Calculations on Sc2Cu3In2 intermetallic (R-3m) with r2SCAN+SOC yield a density of states within about 0.2 eV of the Fermi energy of 0.612 states/eV per atom.
Calculations on Nb6RuAu intermetallic (Pm-3) with rSCAN yield a density of states within about 0.2 eV of the Fermi energy of 0.719 states/eV per atom.
With MN15-L, we obtain for the lead germanide Pb3Ge5 (Amm2) (+2.25% biaxial strain in the (010) plane) a density of states within about 0.2 eV of the Fermi energy of 0.231 states/eV per atom.
With WC, we obtain for the nickel rhodium fluoride NiRhF6 (R-3) (on the lattice of ZnRhF6) a density of states within about 0.2 eV of the Fermi energy of 0.737 states/eV per atom, a DOS spin polarization near E_F of -64.79 % and a maximum local spin moment of 1.699 μ_B.
With HSE06, we obtain for TaHfSi2P2 (P4mm) a density of states within about 0.2 eV of the Fermi energy of 0.167 states/eV per atom.
With M11-L, we obtain for NiCu2Al3 intermetallic (P-3m1) a density of states within about 0.2 eV of the Fermi energy of 0.192 states/eV per atom.
With r2SCAN+SOC, we obtain for CaAg2Ga4 intermetallic (I4/mmm) a density of states within about 0.2 eV of the Fermi energy of 0.425 states/eV per atom.
With r²SCAN, we obtain for ordered Sn0.25Ge0.75 (R3m) (-0.5% biaxial strain in the (0001) plane) a density of states within about 0.2 eV of the Fermi energy of 0.033 states/eV per atom, a strain energy of 0.569 meV per atom and an average in-plane stress (tensile positive) of -0.715 GPa.